According to r2SCAN+rVV10, AuS2O6F2 (No. 2) has an Au 5d PDOS per atom integrated over occupied states of 9.2, an occupied Au 5d band centre relative to the VBM of -2.61 eV, a S 3p PDOS per atom integrated over occupied states of 1.3, an occupied S 3p band centre relative to the VBM of -7.40 eV, an O 2p PDOS per atom integrated over occupied states of 4.8 and an occupied O 2p band centre relative to the VBM of -4.13 eV.